With optB88-vdW//r2SCAN+rVV10, we obtain for the reaction [C2H3O2]* + WCl5 → Cl* + [C2H3O2]WCl4* at a full inhibitor layer of acetic acid (bound by AcOH → C2H3O2* + ½ H2; 7.4 per nm²) on clean W(110) surface (slab cell with a surface area of 1.48 nm²) (remark: not checked against measurements; from a constrained structure, not a true saddle) a transition-state energy (relative to the separated reactants) of 2.98 eV.
With r2SCAN+rVV10, we obtain for the reaction [C4H10N]* + MoO2Cl2 → Cl* + [C4H10N]MoO2Cl at a full inhibitor layer of butylamine (bound by BuNH2 + OH* → C4H10N* + H2O; 3.6 per nm²) on amorphous Al2O3 surface bearing 7.2 OH groups per nm² (slab cell with a surface area of 1.11 nm²) (remark: not checked against measurements; from a constrained structure, not a true saddle; one patch of a glass that a learned potential made; the slab has a lower form) a transition-state energy (relative to the separated reactants) of 0.52 eV and an activation barrier (from the adsorbed state) of 1.49 eV.
With rev-vdW-DF2//r2SCAN+rVV10, we obtain for the reaction N-H* + HfI4 → N-HfI3* + HI at a full inhibitor layer of acetic acid (bound by AcOH + NH2* → C2H3O2* + NH3; 4.3 per nm²) on a-Si3N4 surface bearing 4.3 NH2 groups and 4.3 NH groups per nm² (slab cell with a surface area of 1.16 nm²) (remark: not checked against measurements; its edge-sharing tetrahedra may be unusually reactive; one patch of a glass that a learned potential made; the slab has a lower form) a transition-state energy (relative to the separated reactants) of 0.69 eV, an activation barrier (from the adsorbed state) of 1.73 eV, a shift of the transition-state energy by the inhibitor (inhibited less uninhibited surface, each at its best site) of 1.80 eV, a reaction energy (from the separated reactants to the adsorbed products) of 0.10 eV and a reaction energy (from the separated reactants to the separated products) of 0.11 eV.
Calculations on the reaction Si-CH3 + HCl → Si-Cl + CH4 of one molecule with one Si-CH3 bond in Si22C22O33H66 model of organosilicate glass (SiCOH) with a methyl-to-silicon ratio of 1 (lowest value found among bonds of this type) with rev-vdW-DF2 on r2SCAN+rVV10 geometries (remark: barely checked against measurements; the glass is a bond-switching model; probably about 0.2 eV too low, to judge by coupled cluster on molecules) yield a transition-state energy (relative to the free gas and the empty glass) of 1.15 eV.